crystal  space group  case  theory  remark  substitution energy [eV]
Mn2IrCo2PtAl2  P-4m2, no. 115  Fe incorporated on the Co sublattice (site 1 of 2), 1 out of 8  r²SCAN  -  0.80
L12 TaCo3  Pm-3m  Be substituting for Co, 1 in 24  PBEsol  -  0.19
LaZnSi  P63/mmc  Li substituting for Zn, 1 in 12  MACE-MPA-0 (machine-learned potential)  -  0.48
Ge  P-3m1, no. 164  substitutional Mo impurity, 1 out of 36  HSE06  doubtful: it includes the strain energy of another functional's geometry  2.77
MgZn7S5Se3  Cm, no. 8  Br incorporated on the S sublattice (site 3 of 5), 1 out of 10  PBEsol  -  1.78
La3GeSe2  C2/m, no. 12  Sb incorporated on the Ge sublattice, 1 out of 5  r²SCAN+SOC  doubtful: it includes the strain energy of another functional's geometry  -0.64
Pt2Ni12Ge7  P-6, no. 174  In incorporated on the Ge sublattice (site 1 of 3), 1 out of 14  PET-OMAD-S (machine-learned potential)  -  1.41
RuCu3Al8  Pm-3m, no. 221  Si incorporated on the Al sublattice, 1 out of 32  MACE-MPA-0 (machine-learned potential)  -  0.06